formula & symmetry & case & functional & volume [Å³ per atom] \\
\hline
MoCu2 & P6/mmm & - & r2SCAN & 12.8 \\
aluminum phosphide & P4_2/mnm & -3% biaxial strain in the (100) plane & PBEsol & 20.7 \\
CdY2Ag & P4/mmm & +1.2% biaxial strain in the (001) plane & mBEEF & 25.4 \\
BSi2P & I-42d & - & r2SCAN & 15.2 \\
Lu4SnN2S & P-6m2 & - & AM05 & 17.3 \\
GeSi2 & I41/amd & -2% uniaxial strain along [100] & Tersoff (force field) & 20.6 \\
TlSeS & P21/c & - & PBEsol & 28.4 \\
Mg2CdO3 & P-3m1 & +0.8% biaxial strain in the (10-10) plane & PBEsol & 10.7 \\
Mg2AgInSe4 & I-42m & +0.75% biaxial strain in the (100) plane & HSE06 & 27.4 \\
SrGeF6 & Fm-3m & +2.4% biaxial strain in the (111) plane & rev-vdW-DF2 & 19.2 \\
GaAl2BP4 & R3m & -2.4% biaxial strain in the (0001) plane & PBEsol & 17.5 \\
SrN3Br & P21/m & - & r²SCAN+D3(BJ) & 18.0 \\
wurtzite MgSe & P63mc & +2.4% biaxial strain in the (11-20) plane & PET-OMat-S (machine-learned potential) & 27.7 \\
W2VC3 & Cm & - & PET-OMat-S (machine-learned potential) & 10.1 \\
VTiRh6 & P4/mmm & - & HSE06 & 13.5 \\
SrBa3S4 & R-3m & - & LAK & 32.4 \\
kesterite copper zinc germanium sulfide & I-4 & +1.5% biaxial strain in the (110) plane & rev-vdW-DF2 & 19.4 \\
ZrTaB4 & P6/mmm & 1 + 1 superlattice & r2SCAN & 9.6 \\
barium oxide & P6_3/mmc & started as wurtzite & PBEsol+D3(BJ) & 23.6 \\
Sr3CaO4 & Pm-3m & -1% uniaxial strain along [001] & mBEEF & 16.7 \\
Al6As5Sb & P3m1 & - & PET-OMat-S+D3(BJ) (machine-learned potential) & 23.8 \\
MgCdS2 & R3m & at 6 GPa & PBEsol & 21.7 \\
Ge7C & Amm2 & +0.8% biaxial strain in the (001) plane & SOGGA & 19.8 \\
Cu3SnTe4 & I-42m & - & PET-OMAD-S (machine-learned potential) & 27.1 \\